Computed values

[hybrid DFT (HSE06)] orthorhombic CaYbCo₄Ge₄ (Cmmm): DOS near EF (about ±0.4 eV) = 0.260 states/eV per atom, energy of mixing ΔE_mix (reference states: YbCo₂Ge₂ and CaCo₂Ge₂, both in space group I4/mmm) = -0.450 meV atom⁻¹
[GFN1-xTB (tight binding)] B6N5Sb (Pmm2): DOS near EF (about ±0.4 eV) = 0.088 states/eV per atom
[r2SCAN+D3(BJ)] monoclinic LaHgHfBi₃ (P2₁/m): DOS near EF (about ±0.4 eV) = 0.357 states/eV per atom
[DFT-PBEsol] cubic Cr₄NiGaS₈ (F4̄3m): DOS near EF (about ±0.4 eV) = 0.439 states/eV per atom, spin polarization ratio near the Fermi energy = 58.18 %, isotropic shear modulus μ (Hill approximation) = 20.22 GPa, aggregate Young's modulus Y (VRH) = 56.69 GPa, elastic tensor component C11 = 139.1 GPa, elastic tensor component C12 = 74.58 GPa
[hybrid DFT (HSE06)] orthorhombic MgSc₂Ti (Cmmm): DOS near EF (about ±0.4 eV) = 0.671 states/eV per atom, maximum zone-centre vibrational frequency of the computational cell = 265.0 cm^-1
[DFT (r2SCAN)] cubic NbRu₂Mn (Fm3̄m) (remark: doubtful: the average over energy may be far from the value at the Fermi level itself, and can even change the other way): DOS near EF (about ±0.4 eV) = 0.619 states/eV per atom
[DFT-PBEsol] trigonal NiAgBi₂ (P3̄m1): DOS near EF (about ±0.4 eV) = 0.423 states/eV per atom, maximum zone-centre vibrational frequency of the computational cell = 177.6 cm^-1
[DFT (r2SCAN)] tetragonal Cu₅NiCo₂ (I4/mmm): DOS near EF (about ±0.4 eV) = 0.605 states/eV per atom, spin polarization ratio near the Fermi energy = -51.26 %, maximum zone-centre vibrational frequency of the computational cell = 279.3 cm^-1, largest local spin magnetic moment μ_spin = 1.819 Bohr magnetons, energy of mixing ΔE_mix (reference states: Ni₃Co and Cu₃Co, both in space group Pm3̄m) = 14.48 meV atom⁻¹
[hybrid DFT (HSE06)] monoclinic Hf₄PdIn (P2/m): DOS near EF (about ±0.4 eV) = 0.525 states/eV per atom
[MS-B86bl] KSe4S4 (I-4): DOS near EF (about ±0.4 eV) = 0.569 states/eV per atom
[MS1] NbMoSi4C6 (Pmm2): DOS near EF (about ±0.4 eV) = 0.268 states/eV per atom
[HSE06+D3(BJ)] TaPt2Se4STe (Cm): DOS near EF (about ±0.4 eV) = 0.206 states/eV per atom, energy of mixing ΔE_mix (reference states: TaPt₂Se₅Te and TaPt₂S₅Te, both in space group Cm) = 5.042 meV atom⁻¹
[DFT-PBEsol] WTa3 (Immm): DOS near EF (about ±0.4 eV) = 1.052 states/eV per atom, maximum zone-centre vibrational frequency of the computational cell = 185.0 cm^-1
[DFT (r2SCAN)] monoclinic Hf₂TiN₂ (C2/m): DOS near EF (about ±0.4 eV) = 0.453 states/eV per atom, maximum zone-centre vibrational frequency of the computational cell = 541.5 cm^-1
[N12] monoclinic YSc₃Al₄Ge₄ (Cm): DOS near EF (about ±0.4 eV) = 0.334 states/eV per atom, energy of mixing ΔE_mix (reference states: ScAlGe and YAlGe, both in space group Cmcm) = 12.29 meV atom⁻¹
[DFT-PBEsol] Ta10MoW (C2/m), +1.5% biaxial strain in the (001) plane, other dimensions held: DOS near EF (about ±0.4 eV) = 1.159 states/eV per atom, ΔE vs. the undeformed cell = 11.39 meV atom⁻¹, ⟨σ∥⟩ (tension positive) = 6.653 GPa